| compound | space group | theory | remark | result |
|---|---|---|---|---|
| SrWON2 | P1 | r²SCAN | signs depend on the cell's orientation | piezoelectric matrix element e31 (stress-charge form) -2.08 C/m2; piezoelectric matrix element e32 (stress-charge form) -1.58 C/m2; piezoelectric matrix element e33 (stress-charge form) -3.89 C/m2; piezoelectric matrix element e34 (stress-charge form) 0.27 C/m2; piezoelectric matrix element e35 (stress-charge form) -0.04 C/m2; piezoelectric matrix element e36 (stress-charge form) -0.05 C/m2 |
| Bi4Ni4Zr3 | #121 | r²SCAN | signs depend on the cell's orientation | piezoelectric matrix element e14 (stress-charge form) -0.16 C/m2; piezoelectric matrix element e36 (stress-charge form) -0.14 C/m2 |